{"compound": "amorphous InGaZnO4 quenched at 3 K/ps", "system": "Zn atom (neighbours O at 1.87, 1.92, 1.98 and 2.04 Å; nearest metal Zn at 3.11 Å), melt-quench model no. 5, without defects", "method": "r2SCAN ΔSCF", "remark": "not checked against measurements; a learned potential made the glass", "Zn 2p core-level binding energy shift relative to the Zn average in the defect-free film [eV]": -0.59}
{"compound": "amorphous 2:1:2 indium-gallium-zinc oxide", "system": "Zn atom (neighbours O at 1.95, 2.00, 2.00 and 2.02 Å; nearest metal In at 3.08 Å), melt-quench model no. 3, without defects", "method": "HSE06 ΔSCF on r2SCAN geometries", "remark": "not checked against measurements; a learned potential made the glass", "Zn 2p core-level binding energy shift relative to the Zn average in the defect-free film [eV]": 0.21}
{"compound": "wurtzite zinc monoxide", "space_group": "P63mc, no. 186", "system": "arsenic on the zinc site (AsZn), charge +1, atom: Zn with 4 O at 1.94 to 2.12 Å, 3.2 Å from the defect", "method": "PBEsol ΔSCF on r2SCAN geometries", "remark": "such values missed their lab check, which had only other elements", "Zn 2p core-electron binding energy shift (ΔCEBE) relative to the pristine lattice [eV]": 0.78}
{"compound": "amorphous 1:3:6 indium-gallium-zinc oxide", "system": "Zn atom (neighbours O at 1.88, 1.93, 2.01 and 2.03 Å; nearest metal Zn at 3.03 Å; 2.42 Å from the defect) at interstitial H (charge +1; as a hydroxyl; nearest metals Ga at 2.4 Å, Zn at 2.4 Å, Zn at 2.6 Å, Ga at 3.2 Å and Zn at 3.4 Å)", "method": "HSE06 ΔSCF on r2SCAN geometries", "remark": "not checked against measurements; a learned potential made the glass; without the cell's charged background, about 0.2 eV higher per unit of positive charge", "Zn 2p core-level binding energy shift relative to the Zn average in the defect-free film [eV]": 0.20}
{"compound": "amorphous Ga-Zn oxide (Ga:Zn = 1:5)", "system": "Zn atom (with a share of the trapped electrons; neighbours O at 2.07, 2.17 and 2.21 Å; H at 1.74 Å; nearest metal Zn at 2.43 Å; 1.69 Å from the defect) at an O vacancy holding one H (charge -1; as H on metal; the missing O was bonded to 4 Zn; nearest metals Zn at 1.7 Å, Zn at 2.1 Å, Zn at 2.2 Å, Zn at 2.7 Å and Ga at 3.1 Å)", "method": "LAK ΔSCF on r2SCAN geometries", "remark": "not checked against measurements; a learned potential made the glass; it may ionize in a larger cell; metals trap two of the electrons, and in HSE06 such forms are almost never as stable as charge +1; without the cell's charged background, about 0.2 eV higher per unit of positive charge", "Zn 2p core-level binding energy shift relative to the Zn average in the defect-free film [eV]": -0.21}
{"compound": "amorphous 1:2:1 indium-gallium-zinc oxide", "system": "Zn atom (neighbours O at 2.06, 2.10, 2.12 and 2.41 Å; H at 1.55 Å; nearest metal In at 2.88 Å; 1.55 Å from the defect) at interstitial H (charge -1; as H on metal; nearest metals Zn at 1.5 Å, Ga at 2.1 Å, In at 3.3 Å, Zn at 3.4 Å and Ga at 3.5 Å)", "method": "r2SCAN ΔSCF", "remark": "not checked against measurements; a learned potential made the glass; usually not the lowest form at this charge; includes a lasting rearrangement of the glass; without the cell's charged background, about 0.2 eV higher per unit of positive charge", "Zn 2p core-level binding energy shift relative to the Zn average in the defect-free film [eV]": 0.20}
{"compound": "amorphous 1:1:2 indium-gallium-zinc oxide", "system": "Zn atom (neighbours O at 1.93, 1.96, 2.00 and 2.02 Å; nearest metal Zn at 2.92 Å; 3.73 Å from the defect) at interstitial H (charge +1; as a hydroxyl; nearest metals Zn at 2.2 Å, Zn at 2.4 Å, Zn at 2.5 Å, Ga at 2.5 Å and In at 2.7 Å)", "method": "HSE06 ΔSCF on r2SCAN geometries", "remark": "not checked against measurements; a learned potential made the glass; without the cell's charged background, about 0.2 eV higher per unit of positive charge", "Zn 2p core-level binding energy shift relative to the Zn average in the defect-free film [eV]": 0.56}
{"compound": "amorphous In-Zn mixed oxide with a molar In-to-Zn ratio of 1:3", "system": "Zn atom (neighbours O at 1.97, 1.97 and 2.07 Å; H at 1.61 Å; nearest metal Zn at 2.63 Å; 1.61 Å from the defect) at interstitial H (charge -1; as H on metal; nearest metals Zn at 1.6 Å, Zn at 1.7 Å, In at 2.7 Å, Zn at 2.7 Å and In at 2.8 Å)", "method": "r2SCAN ΔSCF", "remark": "not checked against measurements; a learned potential made the glass; usually not the lowest form at this charge; without the cell's charged background, about 0.2 eV higher per unit of positive charge", "Zn 2p core-level binding energy shift relative to the Zn average in the defect-free film [eV]": 0.32}
{"compound": "amorphous In-Zn mixed oxide with a molar In-to-Zn ratio of 1:1", "system": "nearest metal to an H on metal at interstitial H (charge -1)", "method": "LAK ΔSCF on r2SCAN geometries", "remark": "not checked against measurements; a learned potential made the glass; without the cell's charged background, about 0.2 eV higher per unit of positive charge; some sites may ionize in a larger cell; some sites include a lasting rearrangement of the glass; most sites probably have a lower form", "average Zn 2p chemical shift at 10 zinc sites from the mean zinc binding energy in the defect-free film [eV]": -0.04, "lowest Zn 2p binding energy shift among 10 Zn sites with respect to the Zn average in the defect-free film [eV]": -0.49, "Zn 2p chemical shift with respect to the average Zn 2p binding energy in the defect-free film, highest of 10 sites where that atom is zinc [eV]": 0.40, "average Zn 2p binding energy of the 7 sites bonded to 3 O and 1 H minus the average for Zn in the defect-free film [eV]": 0.02, "average Zn 2p binding energy of the 3 sites bonded to 4 O and 1 H minus the average for Zn in the defect-free film [eV]": -0.17}
{"compound": "amorphous In-Zn mixed oxide with a molar In-to-Zn ratio of 1:5", "system": "Zn atom (neighbours O at 1.92, 1.93, 1.93 and 1.99 Å; nearest metal Zn at 3.12 Å; 2.47 Å from the defect) at interstitial H (charge +1; as a hydroxyl; nearest metals Zn at 2.5 Å, Zn at 2.5 Å, Zn at 2.5 Å, Zn at 2.6 Å and Zn at 2.7 Å)", "method": "r2SCAN ΔSCF", "remark": "not checked against measurements; a learned potential made the glass; without the cell's charged background, about 0.2 eV higher per unit of positive charge", "Zn 2p core-level binding energy shift relative to the Zn average in the defect-free film [eV]": -0.07}
{"compound": "amorphous 2:2:1 indium-gallium-zinc oxide", "system": "Zn atom (neighbours O at 1.89, 1.92, 1.95 and 2.09 Å; nearest metal Ga at 2.91 Å; 2.39 Å from the defect) at interstitial H (charge +1; as a hydroxyl; nearest metals Zn at 2.4 Å, Zn at 2.6 Å, In at 2.7 Å, In at 2.7 Å and In at 2.8 Å)", "method": "r2SCAN ΔSCF", "remark": "not checked against measurements; a learned potential made the glass; without the cell's charged background, about 0.2 eV higher per unit of positive charge", "Zn 2p core-level binding energy shift relative to the Zn average in the defect-free film [eV]": 0.13}
{"compound": "diamond cubic elemental silicon", "space_group": "Fd-3m, no. 227", "system": "oxygen interstitial defect complexed with a zinc substitutional (O_i–Zn_Si), charge 0, atom: Zn with 1 O at 2.05 Å and 2 Si at 2.27 Å, part of the defect", "method": "r2SCAN ΔSCF", "remark": "such values missed their lab check, which had only other elements; one k-point can split like atoms by about 0.3 eV", "Zn 2p binding energy minus that of zinc substituting for silicon in charge state -2 [eV]": 1.62, "initial-state contribution to the Zn 2p core-level shift relative to substitutional Zn on the Si site in charge state -2 [eV]": 0.88, "final-state contribution to the Zn 2p core-level shift relative to Zn on the Si site in charge state -2 [eV]": 0.74}
{"compound": "amorphous 3:1:2 indium-gallium-zinc oxide", "system": "Zn atom (neighbours O at 1.84, 1.93 and 1.96 Å; nearest metal In at 2.84 Å; 2.28 Å from the defect) at an O vacancy (charge +2; the missing O was bonded to 1 In, 1 Ga and 2 Zn; nearest metals Zn at 2.3 Å, In at 2.7 Å, Zn at 2.7 Å, Ga at 2.9 Å and Ga at 3.3 Å)", "method": "LAK ΔSCF on r2SCAN geometries", "remark": "not checked against measurements; a learned potential made the glass; without the cell's charged background, about 0.2 eV higher per unit of positive charge", "Zn 2p core-level binding energy shift relative to the Zn average in the defect-free film [eV]": 0.60}
{"compound": "amorphous 2:1:1 indium-gallium-zinc oxide", "system": "Zn atom (neighbours O at 1.84, 1.87 and 1.98 Å; nearest metal Zn at 2.87 Å; 2.41 Å from the defect) at an O vacancy (charge +2; the missing O was bonded to 2 In, 1 Ga and 1 Zn; nearest metals In at 2.1 Å, Zn at 2.4 Å, Ga at 2.4 Å, In at 2.7 Å and In at 3.5 Å)", "method": "LAK ΔSCF on r2SCAN geometries", "remark": "not checked against measurements; a learned potential made the glass; the structure isn't a minimum in HSE06; without the cell's charged background, about 0.2 eV higher per unit of positive charge", "Zn 2p core-level binding energy shift relative to the Zn average in the defect-free film [eV]": 0.59}
{"compound": "amorphous 1:3:2 indium-gallium-zinc oxide", "system": "Zn atom (with a share of the trapped electrons; neighbours O at 1.95, 2.08 and 2.08 Å; nearest metal Ga at 2.38 Å; 2.48 Å from the defect) at interstitial H (charge -1; as a hydroxyl; nearest metals Zn at 2.4 Å, Zn at 2.5 Å, Ga at 2.5 Å, Zn at 2.8 Å and In at 3.1 Å)", "method": "HSE06 ΔSCF on r2SCAN geometries", "remark": "not checked against measurements; a learned potential made the glass; metals trap two of the electrons, and in HSE06 such forms are almost never as stable as charge +1; includes a lasting rearrangement of the glass; without the cell's charged background, about 0.2 eV higher per unit of positive charge", "Zn 2p core-level binding energy shift relative to the Zn average in the defect-free film [eV]": 0.09}
{"compound": "amorphous In-Ga-Zn oxide (In:Ga:Zn = 2:1:3)", "system": "Zn atom (neighbours O at 1.88 and 1.96 Å; H at 1.59 Å; nearest metal Zn at 2.66 Å; 1.59 Å from the defect) at an O vacancy holding two H (charge +2; as one H on metal and a hydroxyl; the missing O was bonded to 1 In and 2 Zn; nearest metals Zn at 1.9 Å, In at 2.2 Å, Zn at 2.4 Å, In at 3.1 Å and Zn at 3.6 Å)", "method": "r2SCAN ΔSCF", "remark": "not checked against measurements; a learned potential made the glass; without the cell's charged background, about 0.2 eV higher per unit of positive charge", "Zn 2p core-level binding energy shift relative to the Zn average in the defect-free film [eV]": 1.22}
{"compound": "amorphous 5:1:6 indium-gallium-zinc oxide", "system": "Zn atom (with a share of the trapped electrons; neighbours O at 1.94, 1.96 and 2.03 Å; nearest metal In at 2.64 Å; 2.23 Å from the defect) at an O vacancy (charge 0; the missing O was bonded to 2 In and 2 Zn; nearest metals In at 1.4 Å, Zn at 2.2 Å, Zn at 2.6 Å, Zn at 2.6 Å and In at 2.7 Å)", "method": "r2SCAN ΔSCF", "remark": "not checked against measurements; a learned potential made the glass", "Zn 2p core-level binding energy shift relative to the Zn average in the defect-free film [eV]": 0.14}
{"compound": "amorphous In-Zn mixed oxide with a molar In-to-Zn ratio of 1:2", "system": "Zn atom (neighbours O at 1.95, 2.00, 2.04 and 2.10 Å; nearest metal Zn at 2.79 Å; 2.59 Å from the defect) at interstitial H (charge +1; as a hydroxyl; nearest metals Zn at 2.4 Å, Zn at 2.6 Å, Zn at 2.6 Å, Zn at 2.6 Å and Zn at 2.7 Å)", "method": "HSE06 ΔSCF on r2SCAN geometries", "remark": "not checked against measurements; a learned potential made the glass; the structure isn't a minimum in HSE06; without the cell's charged background, about 0.2 eV higher per unit of positive charge", "Zn 2p core-level binding energy shift relative to the Zn average in the defect-free film [eV]": 0.46}
{"compound": "amorphous 1:1:4 indium-gallium-zinc oxide", "system": "Zn atom (neighbours O at 1.91, 2.03 and 2.13 Å; H at 1.63 Å; nearest metal Zn at 2.93 Å; 1.63 Å from the defect) at interstitial H (charge -1; as H on metal; nearest metals Zn at 1.6 Å, Zn at 2.0 Å, Zn at 2.5 Å, Zn at 2.7 Å and Zn at 3.1 Å)", "method": "LAK ΔSCF on r2SCAN geometries", "remark": "not checked against measurements; a learned potential made the glass; usually not the lowest form at this charge; without the cell's charged background, about 0.2 eV higher per unit of positive charge", "Zn 2p core-level binding energy shift relative to the Zn average in the defect-free film [eV]": 0.02}
{"compound": "amorphous Ga-Zn oxide (Ga:Zn = 2:1)", "system": "Zn atom (neighbours O at 1.99, 2.02, 2.03, 2.16 and 2.16 Å; nearest metal Ga at 3.02 Å), defect-free, quenched sample 1", "method": "HSE06 ΔSCF on r2SCAN geometries", "remark": "not checked against measurements; a learned potential made the glass", "Zn 2p core-level binding energy shift relative to the Zn average in the defect-free film [eV]": -0.07}
{"compound": "non-crystalline HfO2 layer over a non-crystalline InGaZnO4 underlayer", "system": "Zn atom (bonded to 3 O at 1.91 to 1.99 Å; 2.9 Å into the amorphous InGaZnO4 from the interface) in a stack", "method": "HSE06 ΔSCF", "remark": "atoms' shifts narrowly missed their lab check; one small model of the interface", "Zn 2p chemical shift from the average binding energy in the bulk-like region of the amorphous InGaZnO4 [eV]": -0.07}
{"compound": "amorphous Ga-Zn mixed oxide with a molar Ga-to-Zn ratio of 5:1", "system": "Zn atom (neighbours O at 2.02, 2.14, 2.19 and 2.29 Å; H at 1.64 Å; nearest metal Ga at 2.91 Å; 1.64 Å from the defect) at an O vacancy holding one H (charge -1; as H on metal; the missing O was bonded to 2 Ga and 1 Zn; nearest metals Ga at 1.2 Å, Ga at 1.8 Å, Zn at 2.5 Å, Ga at 3.3 Å and Ga at 3.3 Å)", "method": "HSE06 ΔSCF on r2SCAN geometries", "remark": "not checked against measurements; a learned potential made the glass; metals trap two of the electrons, and in HSE06 such forms are almost never as stable as charge +1; without the cell's charged background, about 0.2 eV higher per unit of positive charge", "Zn 2p core-level binding energy shift relative to the Zn average in the defect-free film [eV]": 0.18}